Simulation summary

Q: What does r2SCAN give for the silicon(001)/nickel monosilicide interface, with segregated Au?
A: The areal energy density of the interface is 1.32 J/m2.

Q: What does r2SCAN+rVV10 with HSE06 band edges give for a cubic zinc sulfide (100)/TiP2S6(100) stack?
A: The band offset VBM(ZnS) − VBM(TiP2S6) is 1.27 eV and the band offset CBM(ZnS) − CBM(TiP2S6) is 2.35 eV.

Q: What does r2SCAN+rVV10 with HSE06 band edges give for a calcium magnesium nitride (0001)/Ca4As2O(001) stack?
A: The band offset VBM(CaMg2N2) − VBM(Ca4As2O) is -0.67 eV and the band offset CBM(CaMg2N2) − CBM(Ca4As2O) is 0.77 eV.

Q: What does r2SCAN+rVV10 with HSE06 band edges give for yttrium platinum antimonide (110) with a scandium monosulfide (100) overlayer (remark: this method failed a lab check: a barrier's change between two metals on one substrate)?
A: The n-type Schottky barrier is 0.84 eV and the p-type Schottky barrier is -0.19 eV.

Task: estimate the r2SCAN+rVV10 result for Ni3Sn4(001) on potassium hydride (100).
Answer: minimum distance across the interface d_min 1.57 Å and dipole-induced potential shift at the interface 2.65 eV

Task: estimate the r2SCAN+rVV10 with HSE06 band edges result for Fm-3m RbI(110) on Fm-3m GeTe(110).
Answer: band offset VBM(RbI) − VBM(GeTe) -2.09 eV and band offset CBM(RbI) − CBM(GeTe) 2.24 eV

Task: estimate the r2SCAN+rVV10 result for titanium monosilicide (001) on lithium hexafluorozirconate (10-11).
Answer: minimum distance across the interface d_min 2.04 Å and dipole-induced potential shift at the interface 0.42 eV

Q: What does r2SCAN give for crystalline Zr on amorphous HfSiO4 with 7 O/nm² between them (remark: a learned potential made the glass; this method failed its lab check)?
A: The effective work function (EWF) is 3.922 eV.

Task: estimate the r2SCAN+rVV10 with HSE06 band edges result for 1L-MoxW1−xS2 (x = 0.5)/1L-tungsten ditelluride.
Answer: band offset CBM(Mo0.5W0.5S2) − CBM(WTe2) -0.365 eV

Q: What does r2SCAN+rVV10 give for the tin(100)/M′-fergusonite-structured yttrium tantalate (−111) interface?
A: The separation between the metal and substrate slabs is 2.54 Å.

Q: What does r2SCAN+rVV10 give for niobium phosphide (103) on iron diarsenide (010)?
A: The minimum distance across the interface d_min is 2.29 Å and the dipole-induced potential shift at the interface is 0.03 eV.

Task: estimate the r2SCAN result for the a-Ta0.8La0.2O2.3/indium arsenide interface (remark: a learned potential made the glass; this method failed its lab check).
Answer: density of the dielectric 6.934 g/cm3 and insulator ε∞ 3.995

Q: What does r2SCAN+rVV10 give for 1L-tungsten disulfide/1L-antimony telluride?
A: The areal binding energy is 15.75 meV/Å^2, the separation between the two sheets is 3.524 Å and the interface dipole (ID) is 0.042 eV.

Task: estimate the HSE06 result for an aluminum nitride (0001)B/6H silicon carbide (0001)A stack, lattice match 3 (remark: this method missed its lab check).
Answer: band offset VBM(AlN) − VBM(SiC) -2.31 eV and band offset CBM(AlN) − CBM(SiC) 0.42 eV

Q: What does r2SCAN+rVV10 give for Im-3m Cr(100) on I-42d AgAlTe2(110)?
A: The minimum distance across the interface d_min is 2.62 Å and the dipole-induced potential shift at the interface is -0.52 eV.

Task: estimate the r2SCAN+rVV10 with HSE06 band edges result for a SrZn2As2(0001)/zinc-blende boron nitride (110) stack.
Answer: band offset VBM(SrZn2As2) − VBM(BN) 3.43 eV and band offset CBM(SrZn2As2) − CBM(BN) -1.27 eV

Task: estimate the r2SCAN+rVV10 result for antimony(0001) on Ba2ZnSb2(010).
Answer: minimum distance across the interface d_min 3.51 Å and dipole-induced potential shift at the interface 1.20 eV

Q: What does r2SCAN with HSE06 band edges give for the diamond(111)/tantalum carbide interface (remark: this method failed its lab check)?
A: The n-type Schottky barrier is 4.61 eV and the p-type Schottky barrier is 0.69 eV.

Task: estimate the r2SCAN+rVV10 with HSE06 band edges result for a CuBS2(101)/t-ZrO2(001) stack.
Answer: band offset VBM(CuBS2) − VBM(ZrO2) 3.24 eV and band offset CBM(CuBS2) − CBM(ZrO2) 0.28 eV

Task: estimate the r2SCAN+rVV10 result for calcium(100) on NbRuSb(100).
Answer: minimum distance across the interface d_min 3.05 Å and dipole-induced potential shift at the interface -0.99 eV

Task: estimate the r2SCAN+rVV10 result for nickel antimonide (10-10) on copper gallium sulfide (110).
Answer: minimum distance across the interface d_min 2.43 Å and dipole-induced potential shift at the interface -0.30 eV

Q: What does r2SCAN+rVV10 give for bismuth(0001) on tantalum dioxide (100)?
A: The work of separation is 0.29 J/m2, the minimum distance across the interface d_min is 2.84 Å and the work function difference (Bi minus TaO2) is -0.72 eV.

Task: estimate the r2SCAN with HSE06 band edges result for the 4H-SiC(0001)/LaRh3 interface (remark: this method failed its lab check).
Answer: n-type Schottky barrier 1.68 eV and p-type Schottky barrier 1.45 eV

Q: What does r2SCAN+rVV10 give for molybdenum phosphide (10-10) on Nb5B6(010)?
A: The work of separation is 5.48 J/m2, the minimum distance across the interface d_min is 2.51 Å and the work function difference (MoP minus Nb5B6) is 1.37 eV.